DFT results

- Ce-alloyed polar Pca2₁ Hf₀.₅Zr₀.₅O₂ with Ce on 6.25% of cation sites, (111) film at +2% biaxial strain, one quasi-random Hf15Zr15Ce2O64 cell, uniform polarization reversal with oxygen crossing the cation planes, through Pbcm: HSE06 on r2SCAN+rVV10 geometries calculated electronic band gap (at the transition state) 3.81 eV
- tetragonal (P42/nmc) Hf0.5Zr0.5O2, clamped to the polar phase's (011) plane at 0% biaxial strain, in its own lowest orientation, one quasi-random Hf16Zr16O64 cell: DFT-LDA (remark: not checked against measurements) calculated electronic band gap 4.25 eV
- polar orthorhombic (Pca21) ZrO2 with Ce on 9.38% of the cation sites, stress-free, one quasi-random Zr29Ce3O64 cell: HSE06 hybrid DFT (remark: not checked against measurements) calculated electronic band gap (counting any defect levels) 4.06 eV
- Ti-alloyed polar Pca2₁ ZrO₂ with Ti on 25% of cation sites, stress-free, one quasi-random Zr24Ti8O64 cell, uniform polarization reversal with the polar and spacer layers swapping roles: HSE06 on r2SCAN+rVV10 geometries calculated electronic band gap (at the transition state) 4.85 eV
- B1-MgO/B1-BeO (111) superlattice, 4 and 2 cation planes in turn, stress-free, space group P1: r2SCAN+rVV10 (remark: not checked against measurements; the rock-salt cell is partly reconstructed; functionals give different space groups) calculated electronic band gap 5.11 eV
- polar orthorhombic Hf₀.₅Zr₀.₅O₂ (space group 29) with cation-site Ga at 12.5% and compensating O vacancies on 3.12% of the O sublattice, (001) film at 0% biaxial strain, one quasi-random Hf14Zr14Ga4O62 cell: r2SCAN meta-GGA (remark: not checked against measurements; the polar phase is strongly distorted) calculated electronic band gap (counting any defect levels) 4.33 eV
- polar orthorhombic (Pca21) ZrO2 with Te on 6.25% of the cation sites, stress-free, one quasi-random Zr30Te2O64 cell: DFT-LDA (remark: not checked against measurements) calculated electronic band gap (counting any defect levels) 3.11 eV
- magnesium- and germanium-codoped wurtzite AlN, with 4.17% and 4.17% of cation sites occupied, respectively, stress-free, one quasi-random Al44Mg2Ge2N48 cell: r2SCAN meta-GGA (remark: the same calculation in HSE06 missed its lab check) calculated electronic band gap (counting any defect levels) 4.34 eV
- calcium- and titanium-codoped wurtzite GaN, with 4.17% and 4.17% of cation sites occupied, respectively, stress-free, one quasi-random Ga44Ca2Ti2N48 cell: r2SCAN meta-GGA (remark: the same calculation in HSE06 missed its lab check) calculated electronic band gap (counting any defect levels) 2.34 eV
- nitrogen-doped polar orthorhombic HfO₂ (space group Pca2_1), N on 9.38% of anion sites, compensating V_O on 4.69% of O sites, stress-free, Hf32O55N6 cell: HSE06 on r2SCAN+rVV10 geometries (remark: not checked against measurements) calculated electronic band gap (counting any defect levels) 4.80 eV
- wurtzite GaN with Mg on 8.33% of the cation sites and Zr on 8.33% of the cation sites, (0001) film at -2% biaxial strain, one quasi-random Ga40Mg4Zr4N48 cell: HSE06 on r2SCAN+rVV10 geometries (remark: this method missed its lab check) calculated electronic band gap (counting any defect levels) 3.17 eV
- magnesium- and tungsten-codoped wurtzite GaN, with 25% and 8.33% of cation sites occupied, respectively, stress-free, one quasi-random Ga32Mg12W4N48 cell: DFT-LDA (remark: the same calculation in HSE06 missed its lab check) calculated electronic band gap (counting any defect levels) 0.52 eV
- Si-alloyed polar Pca2₁ ZrO₂ with Si on 6.25% of cation sites, (001) film at -3% biaxial strain, one quasi-random Zr30Si2O64 cell, uniform polarization reversal with oxygen crossing the cation planes, through Pbcm: HSE06 on r2SCAN+rVV10 geometries calculated electronic band gap (at the transition state) 5.25 eV
- Cd-doped tetragonal (P42/nmc) Hf₀.₅Zr₀.₅O₂ with Cd on 9.38% of cation sites and compensating vacancies on 4.69% of O sites, stress-free, one quasi-random Zr15Hf14Cd3O61 cell: DFT (PBEsol) (remark: not checked against measurements; the tetragonal cell is distorted, and is tetragonal only on average) calculated electronic band gap (counting any defect levels) 3.24 eV
- SrTiO₃ perovskite with 2 Y on Ti sites and 1 oxygen vacancy per 4 f.u., lowest arrangement found, stress-free, space group Pm: DD-PBE0 on r2SCAN+rVV10 geometries (remark: not checked against measurements) calculated electronic band gap 4.68 eV
- anatase-type TiO₂ with Ti-site co-doping by 1 B and 1 Ta per 8 formula units, lowest arrangement found, stress-free, space group P1: HSE06 on r2SCAN+rVV10 geometries (remark: not checked against measurements) calculated electronic band gap 3.81 eV
- Al₀.₆₇Sc₀.₃₃N with 8.33% cation-site Y doping in the layered-hexagonal (h-BN-type) phase, layers held planar, clamped to the wurtzite phase's (0001) plane at -1% biaxial strain, one quasi-random Al28Sc16Y4N48 cell: DFT-LDA (remark: the same calculation in HSE06 missed its lab check) calculated electronic band gap (counting any defect levels) 0.91 eV
- Sc/F co-substituted tetragonal ZrO₂ of space group P42/nmc, with Sc on 6.25% of cation sites and F on 3.12% of anion sites, stress-free, one quasi-random Zr30Sc2O62F2 cell: HSE06 hybrid DFT (remark: not checked against measurements) calculated electronic band gap (counting any defect levels) 5.77 eV
- polar orthorhombic Hf₀.₅Zr₀.₅O₂ (space group 29) with cation-site Pb at 9.38% and compensating O vacancies on 4.69% of the O sublattice, stress-free, one quasi-random Zr15Hf14Pb3O61 cell, uniform polarization reversal with oxygen crossing the cation planes, through Pbcm: HSE06 on r2SCAN+rVV10 geometries calculated electronic band gap (at the transition state) 3.93 eV
- Sr-doped antipolar orthorhombic Pbca ZrO₂ with 3.12% Sr on the cation sites and 1.56% charge-compensating O vacancies on the O sites, clamped to the polar phase's (001) plane at +1% biaxial strain, in its own lowest orientation, one quasi-random Zr31SrO63 cell: DFT-LDA (remark: not checked against measurements) calculated electronic band gap (counting any defect levels) 3.74 eV
- polar orthorhombic (Pca21) HfO2 with Gd on 6.25% of the cation sites and compensating vacancies on 1.56% of the O sites, (111) film at -1% biaxial strain, one quasi-random Hf30Gd2O63 cell: HSE06 on r2SCAN+rVV10 geometries (remark: not checked against measurements; 4f levels left out) calculated electronic band gap (counting any defect levels) 4.88 eV
- Co:HfO₂ in the non-polar Pbcn phase, with Co on 3.12% of cation sites and compensating V_O on 1.56% of O sites, stress-free, one quasi-random Hf31CoO63 cell: r2SCAN meta-GGA (remark: not checked against measurements) calculated electronic band gap (counting any defect levels) 1.95 eV
- P21/c monoclinic phase of ZrO₂ with Lu dopants at 6.25% of cation sites and charge-neutralizing O vacancies at 1.56% of sites, clamped to the polar phase's (001) plane at 0% biaxial strain, in its own lowest orientation, one quasi-random Zr30Lu2O63 cell: DFT-LDA (remark: not checked against measurements) calculated electronic band gap (counting any defect levels) 3.50 eV
- polar orthorhombic Hf₀.₅Zr₀.₅O₂ (space group 29) with cation-site Al at 6.25% and compensating O vacancies on 1.56% of the O sublattice, clamped to the polar phase's (111) plane at -2% biaxial strain, in its own lowest orientation, one quasi-random Hf15Zr15Al2O63 cell: r2SCAN+rVV10 (remark: not checked against measurements; the best-oriented polar phase is strongly distorted) calculated electronic band gap (counting any defect levels) 4.13 eV